Computed values

Task: estimate the r2SCAN result for Al at the fcc Cu Σ13(510)[001] STGB (substituting for Cu, 1.02 solute atoms per nm²).
Answer: shortest Al–Cu interatomic distance 2.59 angstrom, aluminum solute charge by Bader partitioning 1.30 e and segregation-induced normal expansion of the grain boundary, relative to the undecorated boundary 0.01 angstrom